Calculations on the bcc iron (310) surface (Im-3m) with DFT (r2SCAN) yield a surface energy γ of 2.5 J m⁻². When Fe (δ, Im-3m) is measured, the mean surface energy is 2.22 J/m² (high temperature, near melting point).
With DFT (r2SCAN), we obtain for the MgPd6Ga (001) surface (Cmmm) a surface energy γ of 1.5 J m⁻².
With DFT (r2SCAN), we obtain for the Sr4Ag3Mn2O4S4 (013) surface (Ibam) a surface energy γ of 0.8 J m⁻².
With DFT (r2SCAN), we obtain for the (111) surface of Sr2GdRuO6 (P21/c) a surface energy γ of 1.2 J m⁻².
Calculations on the Ho3Fe4Ge4 (121) surface (Immm) with DFT (r2SCAN) yield a surface energy γ of 1.4 J m⁻².
With r2SCAN+rVV10, we obtain for the Fe5Sn (131) surface (Cmmm) a surface energy γ of 1.9 J m⁻².
With r2SCAN+rVV10, we obtain for the Hf2CuGa3 (31-2) surface (Cm) a surface energy γ of 2.0 J m⁻².
Calculations on the InSbTe (101) surface (Pnma) with r2SCAN+rVV10 yield a surface energy γ of 0.5 J m⁻².
Calculations on the (130) surface of Ca3In2O6 (Pbam) with DFT (r2SCAN) (remark: may be polar) yield a surface energy γ of 1.4 J m⁻².
Calculations on the CuAu-I ordered InGaAs2 (110) surface with DFT (r2SCAN) yield a surface energy γ of 0.8 J m⁻².
Calculations on the (111) surface of CaO3 (Aea2) with DFT (r2SCAN) (remark: may be polar) yield a surface energy γ of 1.0 J m⁻².
With r2SCAN+rVV10, we obtain for the (101) surface of RbKTe (P4/nmm) a surface energy γ of 0.2 J m⁻².
Calculations on the lithium zinc germanate (011) surface (Pc) with r2SCAN+rVV10 (remark: may be polar) yield a surface energy γ of 1.1 J m⁻².
Calculations on the Ca2Ga2S5 (011) surface (Pbca) with DFT (r2SCAN) (remark: perhaps lowered by a distortion) yield a surface energy γ of 0.6 J m⁻².
With r2SCAN+rVV10, we obtain for the Zn2NI (100) surface (Pnma) (remark: perhaps lowered by a distortion) a surface energy γ of 0.9 J m⁻².
Calculations on the CaPd2As (301) surface (Pnma) with DFT (r2SCAN) yield a surface energy γ of 0.9 J m⁻².
Calculations on the Ho3N2Se (10-14) surface (P63/mmc) with DFT (r2SCAN) yield a surface energy γ of 1.3 J m⁻².
With DFT (r2SCAN), we obtain for the (0001) surface of InAl2F9 (P321) a surface energy γ of 1.1 J m⁻².
Calculations on the (0001) surface of BiSiTe3 (P-31m) with r2SCAN+rVV10 yield a surface energy γ of 0.1 J m⁻².
Calculations on the Cu2ZnGeTeS3 (100) surface (P1) with DFT (r2SCAN) yield a surface energy γ of 0.4 J m⁻².
Calculations on the (01-13) surface of La3Sb2S (P-3m1) with r2SCAN+rVV10 yield a surface energy γ of 0.8 J m⁻².
With DFT (r2SCAN), we obtain for the SrAuGa (112) surface (Imm2) a surface energy γ of 0.8 J m⁻².
Calculations on the TiIr3Al2 (103) surface (P4/mmm) with DFT (r2SCAN) yield a surface energy γ of 2.1 J m⁻².
With DFT (r2SCAN), we obtain for the HfFeGe (20-21) surface (P-62m) a surface energy γ of 1.9 J m⁻².